First-principles data

B-doped wurtzite GaN with B on 4.17% of cation sites (stress-free, one quasi-random Ga46B2N48 cell) was studied in r2SCAN (remark: not checked against measurements), where its static dielectric constant in the c-plane, strain-clamped equals 9.74 and its ε_∥(0) for E ∥ c at fixed strain equals 10.73.
Within HSE06, wurtzite-structure ZnO with 4.17% cation-site occupancy by tin and 4.17% charge-compensating metal-site vacancies (stress-free, one quasi-random Zn44Sn2O48 cell) (remark: not checked against measurements) is found to have a static dielectric constant in the c-plane, strain-clamped of 8.44 and an ε_∥(0) for E ∥ c at fixed strain of 10.04.
Within r2SCAN, Y-doped wurtzite Al0.75Sc0.25N with Y on 16.7% of cation sites ((0001) film at +2% biaxial strain, one quasi-random Al28Sc12Y8N48 cell) (remark: not checked against measurements) is found to have a static dielectric constant in the c-plane, strain-clamped of 10.74 and an ε_∥(0) for E ∥ c at fixed strain of 16.00.
wurtzite GaN with As on 8.33% of the anion sites (stress-free, Ga48N44As4 cell) was studied in PBEsol (remark: not checked against measurements), where its static dielectric constant in the c-plane, strain-clamped equals 11.19 and its ε_∥(0) for E ∥ c at fixed strain equals 13.05.
B-doped wurtzite GaN with B on 6.25% of cation sites (stress-free, one quasi-random Ga45B3N48 cell) was studied in r2SCAN+rVV10 (remark: not checked against measurements), where its static dielectric constant in the c-plane, strain-clamped equals 9.71 and its ε_∥(0) for E ∥ c at fixed strain equals 10.73.
Within PBEsol, wz-GaN:Sr,Zr with 12.5% Sr and 12.5% Zr as percentages of all cation sites (stress-free, one quasi-random Ga36Sr6Zr6N48 cell) (remark: not checked against measurements) is found to have a static dielectric constant in the c-plane, strain-clamped of 12.67 and an ε_∥(0) for E ∥ c at fixed strain of 14.34.
wurtzite GaN with Dy on 4.17% of the cation sites (stress-free, one quasi-random Ga46Dy2N48 cell) was studied in PBEsol (remark: not checked against measurements), where its static dielectric constant in the c-plane, strain-clamped equals 10.40 and its ε_∥(0) for E ∥ c at fixed strain equals 11.57.
Within r2SCAN, wurtzite GaN with Lu on 33.3% of the cation sites ((0001) film at -3% biaxial strain, one quasi-random Ga32Lu16N48 cell) (remark: not checked against measurements) is found to have a static dielectric constant in the c-plane, strain-clamped of 10.10 and an ε_∥(0) for E ∥ c at fixed strain of 11.68.
wz-GaN:Mg,Zr with 16.7% Mg and 16.7% Zr as percentages of all cation sites (stress-free, one quasi-random Ga32Mg8Zr8N48 cell) was studied in r2SCAN+rVV10 (remark: not checked against measurements), where its static dielectric constant in the c-plane, strain-clamped equals 10.71 and its ε_∥(0) for E ∥ c at fixed strain equals 13.51.
Within HSE06, wurtzite AlN with B on 16.7% of the cation sites, with the dopants filling adjacent basal planes in turn (stress-free, Al40B8N48 cell) is found to have a static dielectric constant in the c-plane, strain-clamped of 8.35 and an ε_∥(0) for E ∥ c at fixed strain of 9.40.
Within r2SCAN, wz-AlN:In,La with 12.5% In and 12.5% La as percentages of all cation sites (stress-free, one quasi-random Al36In6La6N48 cell) is found to have a static dielectric constant in the c-plane, strain-clamped of 10.96 and an ε_∥(0) for E ∥ c at fixed strain of 13.23.
Sc-doped wurtzite AlN with Sc on 25% of cation sites ((0001) film at -2% biaxial strain, one quasi-random Al36Sc12N48 cell) was studied in r2SCAN (remark: not checked against measurements), where its static dielectric constant in the c-plane, strain-clamped equals 8.85 and its ε_∥(0) for E ∥ c at fixed strain equals 10.99.